Calculated properties

Crystal  Space group  Case  Method  Remark  Result
aqueous oxidation of the Ge-Si bond of Ge(OH)2-Si on an edge of a ten-atom cage cut from silicon and capped with H, as on a (100) face, with Si elsewhere (a cluster model of SiGe) by peracetic acid  -  explicit solvation by 3 extra waters, 1 molar etchant, oxidation in more than one elementary step  PBE0-D3(BJ)/SMD//B3LYP-D4  this method missed its lab check; the change with temperature is unreliable; ωB97M-V's barriers for Ge and SiGe are far above those from measured etch rates  log10 of the Eyring rate per bond in s⁻¹ (80 °C, 1 mol/L of etchant) -2.3
reaction Ir(EtCp)(chd)* → Ir(EtCp)* + chd* on Ir(111) precovered with 5.6 NH per nm²  -  1.61 nm² cell, chd: 1,3-cyclohexadiene  RPBE//rev-vdW-DF2  the surface itself rearranges; counts from the reactant's rearranged layer; the top may be too high, as its layer is in a higher form than the reactant's; the search may have missed a lower arrangement of the layer; DFT didn't follow the whole path  energy of the transition state relative to the gas-phase reactant 3.08 eV
hexagonal lanthanum oxide  #164  defect pair of a Si substitutional on La and an interstitial H atom, charge +1, spin 1/2, about C1 symmetry, nucleus: La with 7 O at 2.40 to 2.85 Å, 3.84 Å from the atom with the most spin  DD-PBE0 on HSE06 geometries  hardly checked against measurements for such a metal; this charge is never the stable one; probably depends on the cell's size; the orbital term is left out, and may be large; the isotropic part lacks core polarization  isotropic ¹³⁹La hyperfine coupling a 37.6 MHz; axial ¹³⁹La hyperfine coupling b (A∥ = a + 2b) 11.2 MHz
the aqueous cleavage of the Ge-Ge bond of Ge(GeH3)(OH)2-GeH3 (a cluster model of germanium) by water  -  4 further explicit waters, in pure water, associative path  ωB97M-V/SMD//B3LYP-D4  this method missed its lab check; ωB97M-V's barriers for Ge and SiGe are far above those from measured etch rates  gas-phase electronic part of the Gibbs energy barrier at 25 °C 68.9 kJ/mol; continuum solvation part of the Gibbs energy barrier at 25 °C -0.1 kJ/mol; zero-point part of the Gibbs energy barrier at 25 °C 8.9 kJ/mol; thermal enthalpy part of the Gibbs energy barrier at 25 °C -5.7 kJ/mol; entropic (-TΔS) part of the Gibbs energy barrier at 25 °C 62.1 kJ/mol
gallium nitride  #186  cleavage along a (10-10) plane decorated with H interstitials, wurtzite phase, H areal density 12.09 nm⁻², i.e. 2 per in-plane primitive cell, no net charge, cleavage between atomic layers separated by 1.84 Å, mixed Ga/N termination on each side  r2SCAN meta-GGA  not checked against measurements; the guests shear the closed cell, which makes the changes in the works too low; the guests' form in the crystal is probably only metastable  relaxed work of separation (both faces together) -0.280 J/m²
silicon carbodiimide nitride  #41  Pt substitutional on C, μi = μi(pure element) for every species  HSE06 hybrid DFT  a hybrid suits this metal reservoir poorly; not checked against measurements  formation energy with Fermi level at valence band top (charge -3) 16.61 eV; formation energy with Fermi level at valence band top (charge -4) 22.02 eV
interstitial oxygen near the interface between amorphous ZrO2 and the underlying amorphous Al2O3  -  4.4 Å from interface 2 on the a-ZrO2 side, q = +2: 2 O + 1 Zr neighbours, q = -2: 3 Zr neighbours  TASK  one site in one model; a metastable level in HSE06; includes a wider rearrangement of the stack; the defect moves or rebonds away from this site; its depth differs with its charge; the same calculation in HSE06 missed its lab check  transition level above valence band of amorphous ZrO2 (-1/-2) 1.03 eV
Si(NHSiH3)2(NH2)-NHSiH3 + HO2⁻ (O-O intact) in aqueous solution, Si-N bond cleavage (silicon nitride cluster model)  -  explicit solvation by 3 further H2O, 1 mol dm⁻³ etchant, by an associative mechanism  ωB97M-V/SMD//B3LYP-D4  this method missed its lab check  Gibbs energy of the product complex relative to the separated reactants (25 °C) -27.0 kJ/mol
amorphous indium-zinc oxide (5:1 In:Zn)  -  O atom (neighbours In at 2.12 Å (which has 6 O), In at 2.19 Å (5 O), In at 2.27 Å (6 O)), melt-quench model no. 4, without defects  r2SCAN ΔSCF  not checked against measurements; a learned potential made the glass  core-level O 1s binding-energy shift (relative to its element's mean in the defect-free film) -0.78 eV
amorphous indium-gallium oxide (2:1 In:Ga)  -  Ga atom (bonded to 5 O; 3.99 Å from the defect) at an O vacancy (charge 0; the missing O was bonded to 3 In and 1 Ga; nearest metals In at 2.0 Å, In at 2.1 Å, In at 2.1 Å, Ga at 2.3 Å and Ga at 4.0 Å)  HSE06 on r2SCAN geometries  such values missed their lab check; a learned potential made the glass; it may ionize in a larger cell  quadrupole coupling C_Q of ⁷¹Ga -12.4 MHz
monoclinic ZrO2(001) hydroxylated with 7.5 bridging OH/nm²  -  recoil ejection of OH from the surface, OH launched as a whole with 7.275 eV along the outward normal, its O having 2 bonds to surface Zr and lying 0.48 Å below the outermost atom, 1.07 nm² surface cell, T = 0 K, single trajectory  r2SCAN molecular dynamics  -  gain in potential energy (at 6.06 fs) 0.98 eV; gain in potential energy (at 12.74 fs) 2.43 eV; gain in potential energy (at 20.37 fs) 3.51 eV; gain in potential energy (at 27.59 fs) 4.23 eV; gain in potential energy (at 38.09 fs) 4.91 eV; gain in potential energy (at 49.99 fs) 5.27 eV
β-gallium oxide  -  Pd substitutional on Ga, charge 0, spin 1/2, on the Ga site with 6 O at a mean 2.00 Å, about C1 symmetry, nucleus: O with 3 Ga at 1.88 to 2.13 Å and 1 Pd at 2.00 Å, 2.0 Å from the atom with the most spin  DD-PBE0 on HSE06 geometries  the sign means little, as η is near 1  quadrupole coupling eQVzz/h of ¹⁷O -3.15 MHz
ordered Ga0.75Al0.25P  #215  interstitial As atom, ordered phase of the alloy  DD-RSH-CAM  a lower state may be missing; a charge may not be stable; the guest may have taken a host atom's site; this method missed its lab check  transition level above valence band (+3/+1) 0.03 eV; transition level below conduction band (+3/+1) 2.35 eV
loss of a C atom from CNH* to the Al/Ru-terminated RuAl(110) surface, leaving NH* + C*  -  -  RPBE//rev-vdW-DF2  -  activation barrier from the adsorbed reactant 1.17 eV
Ge on Ga's site with added H near the interface of SiO2 on the polar faces of GaN  -  3.2 Å into the GaN from its (0001) gallium-face interface with SiO2 (interface 1)  HSE06 hybrid DFT  one site in one model; shallow levels aren't counted  stable charge with the Fermi level at the VBM of GaN 2 e; stable charge with the Fermi level at the CBM of GaN 1 e
cubic diamond (carbon)  -  defect pair of a Mg substitutional and a S substitutional, charge +1, spin 1/2, about C3v symmetry, nucleus: Mg with 9 C at 1.82 to 2.24 Å and 1 S at 2.16 Å, part of the defect, 1.82 Å from the atom with the most spin  PBEsol on HSE06 geometries  the isotropic part lacks core polarization  isotropic ²⁵Mg hyperfine coupling a -72.2 MHz; axial ²⁵Mg hyperfine coupling b (A∥ = a + 2b) -0.37 MHz
tungsten  #223  He_i diffusion, at 1 bar He, assuming a dilute solution and no compound formation  RPBE + harmonic transition-state theory on rescaled r2SCAN geometries and vibrations  not checked against measurements; rough, as the barrier is comparable to kT  log10 of the permeability in atoms/(m s) (100 °C) -64.1; log10 of the permeability in atoms/(m s) (400 °C) -28.4; log10 of the permeability in atoms/(m s) (800 °C) -11.8
the reaction CH3OH* → CH3O* + H* on Ru(10-15) precovered with 8.9 O per nm²  -  1.35 nm² cell  harmonic transition-state theory on rev-vdW-DF2  this method missed its lab check on clean surfaces' barriers; the layer rearranges into a higher form than its reference, and a lower one may exist; the search may have missed a lower arrangement of the layer  log10 of the forward rate constant in s⁻¹ (200 °C) 0.6; log10 of the forward rate constant in s⁻¹ (300 °C) 2.9; log10 of the forward rate constant in s⁻¹ (400 °C) 4.5; log10 of the backward rate constant in s⁻¹ (300 °C, per site at unit coverages) 4.5
MoOCl4 on Si/Mo(321) at an Si precoverage of 5.4 atoms/nm²  -  surface cell area 1.11 nm²  r2SCAN+rVV10//rev-vdW-DF2  the same calculation in rev-vdW-DF2 missed its lab check on clean surfaces; it may split as it lands  adsorption energy (negative if bound) -4.79 eV; change in adsorption energy from the clean surface (positive if weaker) 2.80 eV
purple plague  #225  Re substitutional on Al  RPBE on r2SCAN geometries  not checked against measurements; a moment differs between the k-meshes  solution energy (against bulk Re and bulk Al) 3.30 eV
amorphous Al2O3 on amorphous InGaZnO4  -  O atom (bonded to 1 H at 0.96 Å, 1 Zn at 2.20 Å and 1 In at 2.21 Å; bonded to the added H; 4.7 Å into the amorphous InGaZnO4 from the interface) at a Ga vacancy with added 2 H (charge -1; 2.3 Å into the amorphous InGaZnO4 from the interface) in a stack  PBEsol ΔSCF on HSE06 geometries  atoms' shifts narrowly missed their lab check; one small model of the interface; includes a wider rearrangement of the stack; an unsure alignment; the passivant doesn't stay bonded at the defect  core-level O 1s binding-energy shift (relative to the same atom without the defect) 1.54 eV; initial-state part of the O 1s shift (relative to the same atom without the defect) 0.90 eV; final-state (screening) part of the O 1s shift (relative to the same atom without the defect) 0.64 eV
In-Ga-Zn oxide (amorphous, 2:3:1 metal atomic ratio)  -  O atom (bonded to 1 In, 1 Ga and 2 Zn; 3.69 Å from the defect) at an O vacancy holding one H (charge -1; as H on metal; the missing O was bonded to 1 In, 2 Ga and 1 Zn; nearest metals Zn at 1.6 Å, Ga at 2.0 Å, Ga at 2.1 Å, In at 2.5 Å and Ga at 2.9 Å)  r2SCAN meta-GGA  such values missed their lab check; a learned potential made the glass; it may ionize in a larger cell; metals trap two of the electrons, and in HSE06 such forms are almost never as stable as charge +1  quadrupole coupling C_Q of ¹⁷O -3.89 MHz; field-gradient asymmetry η 0.71
the aqueous cleavage of the Si-Si bond of SiH(OH)2-SiH3 (a cluster model of silicon) by F⁻ with NH4⁺  -  3 further explicit waters, etchant at 1 mol/L, its parts already together, associative path  DLPNO-CCSD(T)/CBS//B3LYP-D4 plus ωB97M-V/SMD solvation  this method missed its lab check; in ωB97M-V/SMD it lies below a neighboring minimum, so is no barrier from that side  Gibbs energy of the third transition state relative to the separated reactants (H transfer, 25 °C) 32.1 kJ/mol
monoclinic hafnium oxide  #14  defect pair of a F substitutional on O and a Zr substitutional on Hf, q = 0, S = 1/2, 3-fold coordinated O site with a mean Hf–O distance of 2.08 Å, approximate C1 symmetry  HSE06 hybrid DFT  -  net spin on all the F atoms 0.05 electrons; net spin on all the Hf atoms 0.16 electrons; net spin on all the O atoms 0.25 electrons; net spin on all the Zr atoms 0.53 electrons